Na₂PtO₂ (space group #71); HSE06 hybrid DFT; computed VBM–CBM gap: 3.3 eV
Fe₇RhH (space group #25); r2SCAN meta-GGA; mean atomic volume: 11 Å³/atom
CrAu₃ (space group #221); DFT (PBE); E_form: 0.1 eV atom⁻¹
Ta₃Ni₂SiC (space group #227), temperature: 1600; PET-MAD, by classical dynamics at 300 K; linear expansion coefficient α at 300 K from uMLIP molecular dynamics: 8.2 ×10⁻⁶ K⁻¹
ScTaN₂ (space group #194); DFT (PBE); E_form: -1.6 eV atom⁻¹
K₂Zn₆O₇ (space group #136); r2SCAN meta-GGA; E_form: -1.6 eV atom⁻¹
PdSn (space group #187); r2SCAN meta-GGA; crystal density: 9.11 g/cm3; E_coh: 4.04 eV atom⁻¹; electronic density of states at the Fermi level N(E_F): 0.311 per eV per atom
K₂HfS₃ (space group #15); r2SCAN meta-GGA; computed VBM–CBM gap: 2.9 eV
VW9 (space group I4/mmm); r2SCAN meta-GGA; E_form: 0.0 eV atom⁻¹
LiCaPaF8 (space group I-4); r2SCAN meta-GGA; magnetization M: 0.0 μB/atom
PbLuCuS3 (space group Cmcm); rev-vdW-DF2; mean atomic volume: 21 Å³/atom
BaSr₃SiI₄ (space group #12); r2SCAN+rVV10; computed VBM–CBM gap: 0.4 eV
Li₂MgS₂ (space group #186); DD-r2SCANH; minimum direct energy gap less the fundamental gap with the dielectric-dependent hybrid DD-r²SCANH: 0.00 eV
FeF₂ (iron(II) fluoride) (space group #122), start: HSE06; spin-polarised G0W0@HSE06; energy of the lowest unoccupied d state relative to the CBM (G0W0 on HSE06): 1.74 eV
Ni₂Mn₃O₈ (space group #160); r2SCAN meta-GGA; mean atomic volume: 10 Å³/atom
Sr₃Si₂O₇ (space group #139); DFT (PBE); mean atomic volume: 11 Å³/atom
Zn₂WPN₅ (space group #9); r2SCAN meta-GGA; magnetization M: 0.0 μB/atom
CdMn₃S₄ (space group #215); r2SCAN meta-GGA; mean atomic volume: 22 Å³/atom
ordered K₀.₄Na₂.₆Bi (space group #71); r2SCAN+rVV10; crystal density: 4.19 g/cm3; E_compound − E_competing phases: 8 meV per atom; E_coh: 1.97 eV atom⁻¹
Re₂FeSi (space group #225); r2SCAN meta-GGA; E_form: -0.1 eV atom⁻¹
MnFe3Ge2 (space group P-62m); r2SCAN meta-GGA; E_form: -0.1 eV atom⁻¹
Rb₂AgNbS₄ (space group #70); r2SCAN meta-GGA; shear modulus: 9 GPa; Young's modulus: 23 GPa
Hg₅O₃Br (space group #2); r2SCAN+rVV10; bulk modulus K: 31 GPa
KTaN2 (space group I-42d); r2SCAN+rVV10; crystal density: 5.70 g/cm3; E_coh: 5.84 eV atom⁻¹